DFT results

The (112) surface of CuAu-ordered Ga2AsP (space group P-4m2) (against: water) was studied in band alignment in DD-RSH-CAM (as a correction to r²SCAN), where its energy offset E_CBM − E(H⁺/H₂) at pH 7 (DD-RSH-CAM, vacuum scale) equals 0.45 eV, its VBM depth below the O₂/H₂O level at pH 7 (DD-RSH-CAM) equals 0.24 eV and its limiting overpotential available for photocatalytic splitting of neutral water from DD-RSH-CAM equals 0.24 eV.